Simulation summary

[vdW-DF2] La2ScAlO6 in C2/m: volume per atom = 12.9 Å³ per atom
[DFT (PBEsol)] In4Cd3 in R-3m (remark: doubtful: it relaxed to a cell whose proportions differ from the given one's by over 8%): volume per atom = 24.0 Å³ per atom
[DFT (PBEsol)] TiCoAl2 in P4/mmm: volume per atom = 13.5 Å³ per atom
[SevenNet-l3i5+D3(BJ) (machine-learned potential)] Rb3NbO4 in I-42m: volume per atom = 24.3 Å³ per atom
[r2SCAN meta-GGA] Zn6GeO8 in Fm-3m, at 6 GPa: volume per atom = 12.9 Å³ per atom
[HSE06 hybrid DFT] BaSr5ZrO8 in Immm: volume per atom = 18.0 Å³ per atom
[DFT-LDA] FeNiAl2 in P4/mmm: volume per atom = 11.3 Å³ per atom
[HSE06 hybrid DFT] Sn4N2TeSe in P-6m2: volume per atom = 20.5 Å³ per atom
[GAM] GeSn8C in Cm: volume per atom = 32.6 Å³ per atom
[DFT (PBEsol)] ScCuO3 in R-3c: volume per atom = 9.8 Å³ per atom
[SCAN] ZrOsCoGa in F-43m: volume per atom = 14.5 Å³ per atom
[DFT (PBEsol)] Sn8Ge3Pb5 in Pm: volume per atom = 34.2 Å³ per atom